First-principles data

Within optB86b-vdW, rhombohedral KGeI₃ in R-3, No. 148 is found to have a cell volume per atom of 41.5 Å^3/atom. Within LDA (rigid bands), Br|Ge5|H at −2% strain with 25×10¹² holes per cm² is found to have a bandgap Stark shift of 22 meV and a capacitive equivalent thickness of 1.53 nm. orthorhombic RhGa₃(110) in Cmcm, No. 63 was studied in learned potential, on a structure that it relaxed and DFT didn't, where its H adsorption energy from a machine-learned potential (structure relaxed with the same potential) equals -0.18 eV, its O adsorption energy from a machine-learned potential (structure relaxed with the same potential) equals 0.35 eV and its ΔE_ads(H*) − ΔE_ads(O*) (MLFF energies, MLFF-optimised structures) equals -0.53 eV. TlCuZrSe3 in Cmcm was studied in r²SCAN, where its ρ equals 6.84 g/cm³, its decomposition energy ΔEd (compound minus competing phases) equals -19 meV per atom and its cohesive energy per atom equals 4.24 eV atom⁻¹. Within HSE06, orthorhombic CsBCl₄ in Pnma, No. 62 is found to have a computed minimum direct band gap of 7.25 eV. orthorhombic LuPt in Cmcm, No. 63 was studied in r²SCAN, where its cell volume per atom equals 20.8 Å^3/atom. Within r²SCAN, Heusler Fe₂TiSb is found to have a cell volume per atom of 13.9 Å^3/atom. Within LDA against the same mixture, cubic LiMgPtSb in F-43m, No. 216 (compare: mixture) is found to have a LDA energy relative to the mixture of competing phases of 88 meV per atom.